First-principles data

cubic La3Ni6Ga2 in Im-3m, cubic
functional: r²SCAN
reflectance (450 nm): 53 %
reflectance (550 nm): 60 %
reflectance (633 nm): 67 %
reflectance (650 nm): 68 %

Ba3Zn2In2 in C2/m
functional: r²SCAN
reflectance (450 nm): 47 %
reflectance (550 nm): 44 %
reflectance (633 nm): 53 %
reflectance (650 nm): 56 %

tetragonal Ca2Pd4InSi3 in P-4m2, tetragonal
functional: r²SCAN
reflectance (450 nm): 58 %
reflectance (550 nm): 68 %
reflectance (633 nm): 66 %
reflectance (650 nm): 66 %

cubic Li15Pd4 in I-43d, cubic
functional: r²SCAN
reflectance (450 nm): 53 %
reflectance (550 nm): 65 %
reflectance (633 nm): 75 %
reflectance (650 nm): 77 %

tetragonal La2Rh2Cd in P4/mbm, tetragonal
functional: r²SCAN
reflectance (450 nm): 56 %
reflectance (550 nm): 56 %
reflectance (633 nm): 58 %
reflectance (650 nm): 59 %

tetragonal Cu2Ag7 in I4/mmm, tetragonal
functional: r²SCAN
reflectance (450 nm): 69 %
reflectance (550 nm): 86 %
reflectance (633 nm): 94 %
reflectance (650 nm): 95 %

cubic La4Pd12As in Im-3m, cubic
functional: r²SCAN
reflectance (450 nm): 48 %
reflectance (550 nm): 43 %
reflectance (633 nm): 44 %
reflectance (650 nm): 43 %

orthorhombic CaPtCuAl5 in Imm2, orthorhombic
functional: r²SCAN
reflectance (450 nm): 61 %
reflectance (550 nm): 60 %
reflectance (633 nm): 57 %
reflectance (650 nm): 57 %

tetragonal BaZnP2 in I4/mmm, tetragonal
functional: r²SCAN
reflectance (450 nm): 27 %
reflectance (550 nm): 20 %
reflectance (633 nm): 23 %
reflectance (650 nm): 28 %

Ca4LaGa5 in P4/mmm
functional: r²SCAN
reflectance (450 nm): 55 %
reflectance (550 nm): 63 %
reflectance (633 nm): 66 %
reflectance (650 nm): 67 %

cubic Y6ScSe8 in Fm-3m, cubic
functional: r2SCAN+rVV10
reflectance (450 nm): 9 %
reflectance (550 nm): 11 %
reflectance (633 nm): 26 %
reflectance (650 nm): 33 %

hexagonal Mo4AlGeC2 in P-6m2, hexagonal
functional: r²SCAN
reflectance (450 nm): 45 %
reflectance (550 nm): 52 %
reflectance (633 nm): 62 %
reflectance (650 nm): 64 %